Formula; Symmetry; System; Functional; Result
MnV2O5; Cmcm; -; r²SCAN+U; average volume per atom 13.2 Å³ per atom
MgMnSe2; Pnnm; -; r2SCAN; "maximum atomic magnetic moment μ_max 4.39 μB; magnetization 0.00 T; energy of the lowest non-ferromagnetic order relative to the ferromagnetic state -74.1 meV per magnetic atom"
lithium aluminum disulfide; P41212; -; PBE; "mass density 1.95 g/cm3; energy relative to competing phases 27 meV per atom; cohesion energy 4.06 eV per atom"
CrMoO4; Cmmm; transition: Curie; PBE+U fit to orders, Monte Carlo; Curie temperature from energy mapping 234 K
Sr3B4O6F6; C2; -; HSE06; average volume per atom 11.1 Å³ per atom
NaV2F6; Pc; -; r²SCAN+U; formation energy per atom -3.10 eV per atom
Ba4Zn4Pb3Sb4; P-42m; -; r2SCAN; magnetic moment per atom 0.00 Bohr magnetons per atom
LaNiAl; P-62m; -; r2SCAN; "mass density 6.20 g/cm3; energy relative to competing phases 35 meV per atom; cohesion energy 4.55 eV per atom; total density of states (TDOS) at EF 0.78 per eV per atom"